{"compound": "dimerized Si(100) slab (2×1 reconstruction, one terminal H per dimer atom)", "system": "band of the twist of CH2 bonded to C and Si (mixed with the rock of CH3 bonded to C; the lower in wavenumber of 2 such; one mode per cell) at the reacting site after the step Si-H* + Si(nPr)(OMe)3 → Si-Si(nPr)(OMe)2* + MeOH, 1.2 nm² supercell", "method": "DFT-PBEsol", "remark": "the product may have lower forms", "harmonic wavenumber [cm-1]": 954}